Simulation summary

We ran optB88-vdW//rev-vdW-DF2 on the reaction SiCl4* → SiCl3* + Cl* on Si-terminated Mo3Si(110) precovered with 7.4 Cl per nm² (1.35 nm² cell) (remark: the same calculation in rev-vdW-DF2 missed its lab check on clean surfaces' barriers; the layer rearranges into a higher form than its reference, and a lower one may exist; the clean surface's value is doubtful) and found that its energy of the transition state less that on the clean surface, both relative to the gas is 1.54 eV. When cubic BaF2 (barium fluoride) (space group Fm-3m, no. 225) (fluorite lattice, pulled along [110], free to deform laterally and in shear) is calculated with DFT (r2SCAN) (remark: past the first instability in r2SCAN), the volume change (at 32.5% tensile strain) is 20.4 %. When a ferroelectric Pca2_1 Hf0.5Zr0.5O2(001) film sandwiched between O-terminated RuO2(100) electrodes under short-circuit conditions (8 cation planes thick, ordered alloy, rutile RuO2 strained to fit the film, abrupt single-domain model, polarization counted from cubic fluorite, with 1/2 N added for each outermost cation at its top interface, polarized away from the top interface) is calculated with PBEsol on r2SCAN+rVV10 geometries (remark: not checked against measurements; sensitive to spin; sensitive to spin in the reference capacitor; the reference film became distorted at an interface), the shift of the top interface's electron barrier from the stoichiometric interface's is -0.29 eV. We ran binary-encounter-Bethe (BEB) theory on G0W0 levels//ωB97X-D3(BJ) on gaseous COBr2 (name: carbonyl bromide) (remark: this method missed its lab check) and found that its peak total electron-impact ionization cross section is 11.0 Å². When Al(CH3CH(CH2)CH3)2(N(CH3)2) adsorbed on Al-terminated D023-ZrAl3(110) is calculated with optB88-vdW//rev-vdW-DF2 (remark: the same calculation in rev-vdW-DF2 missed its lab check on binding energies; some starts fell apart, so it may be short-lived), the harmonic free energy of adsorption at 10 Pa (200 °C) is -0.60 eV, the harmonic free energy of adsorption at 10 Pa (300 °C) is -0.28 eV and the harmonic free energy of adsorption at 10 Pa (400 °C) is 0.03 eV. We ran binary-encounter-Bethe (BEB) theory on Hartree-Fock orbitals with an ωB97M-V threshold on gaseous GeCl3(NH2) (name: aminotrichlorogermane) (remark: this method missed its lab check) and found that its peak total electron-impact ionization cross section is 14.0 Å². We ran DFT (r2SCAN) on a Zn atom (bonded to 4 O at 1.93 to 2.02 Å) in non-crystalline In–Ga–Zn oxide with [In]:[Ga]:[Zn] = 2:1:1 (melt-quench model no. 8, without defects) (remark: such values missed their lab check; a learned potential made the glass) and found that its quadrupole coupling C_Q of ⁶⁷Zn is 17.9 MHz and its field-gradient asymmetry η is 0.81. When vacancy-mediated migration of Zr in tetragonal Ru2Al3 (space group I4/mmm, no. 139) (substitutional on the Al site, paired with V_Al) is calculated with DFT (r2SCAN) (remark: not checked against measurements; a lower, disordered structure isn't counted), the solute-vacancy binding energy (positive if they attract) is 0.05 eV.